DFT (PBE) run on orthorhombic K₂BaSi₄ [Ima2, #46], +1.5% biaxial strain in the (001) plane finished: maximum first-shell bond length around silicon = 2.466 Å, out-of-plane strain ε⊥ for the (001) orientation = -1.226 %
DFT (PBEsol) run on Ti2SiGe [C2/m], -2.4% biaxial strain in the (001) plane finished: maximum first-shell bond length around silicon = 3.125 Å, out-of-plane strain ε⊥ for the (001) orientation = 3.273 %